1. O (space group P4_2/mnm), at a pressure of 1.5 GPa: r2SCAN+D3(BJ) (remark: without LO-TO splitting) highest zone-center phonon frequency 1625 cm-1
2. Hf2N2Se (space group P6_3/mmc): DFT-PBEsol formation energy -1.74 eV/atom
3. Sc6Se3TeO2 (space group C2/m): DFT-r2SCAN density of states within about 0.4 eV of the Fermi level 0.535 states/eV per atom, highest zone-centre vibration of the computed cell 319.1 cm⁻¹, energy of mixing from Sc2SeTe and Sc2SeO in the R-3m structure 176.0 meV/atom
4. BaSeWO6 (space group P3): DFT-r2SCAN formation energy -2.13 eV/atom
5. HfNbSi2C4 (space group P3m1), (0001) plane strained biaxially by -1.5%: MS2 computed band gap 0.00 eV
6. Ga3PAsSb (space group P3m1): DFT-PBEsol (remark: without LO-TO splitting) highest zone-center phonon frequency 342 cm-1
7. Cd3Mg5S6Se2 (space group P3m1): DFT-PBEsol hole mass (harmonic mean over directions) 0.425 m_e, shear modulus (Hill average) 17.07 GPa, Young's modulus (Hill average) 46.48 GPa, elastic constant C11 80.76 GPa, elastic constant C12 48.32 GPa
8. CaAg2P (space group Cm): DFT (LDA) density of states within about 0.2 eV of the Fermi level 0.413 states/eV per atom, mean Fermi velocity 4.585 10⁵ m/s
9. In3PAsSb (space group Cm): DFT-PBEsol formation energy -0.14 eV/atom
10. Ca3In2Al (space group P4/mmm): DFT-HSE06 (remark: doubtful: it includes the strain energy of another functional's geometry) formation energy -0.38 eV/atom
11. Co2GaGe2 (space group P-3m1): MS-B86bl volume 13.5 Å³/atom
12. Li2MgZrSe4 (space group P2/m): r2SCAN+rVV10 (remark: doubtful: it includes the strain energy of another functional's geometry) formation energy -1.51 eV/atom